| Compound | Space group | Case | Functional | Remark | Result |
|---|---|---|---|---|---|
| diamond cubic Si | Fd-3m | Au on Si's site next to B on Si's site, charge 0, spin 1, about C1 symmetry | r²SCAN on HSE06 geometries | the ground state is unsure | total gold spin population 0.30 electrons; total boron spin population 0.32 electrons; total silicon spin population 1.39 electrons |
| beta-Si3N4 | P63/m | Au on Si's site, charge +1, spin 1, about C1 symmetry | r²SCAN on HSE06 geometries | - | total gold spin population 0.36 electrons; total nitrogen spin population 1.60 electrons; total silicon spin population 0.04 electrons |
| quartz (silicon(IV) oxide) | P3₂21 | Si-site Au, Q = +1, S = 1, ~C1 | PBEsol on HSE06 geometries | - | total gold spin population 0.39 electrons; total oxygen spin population 1.61 electrons; total silicon spin population -0.01 electrons |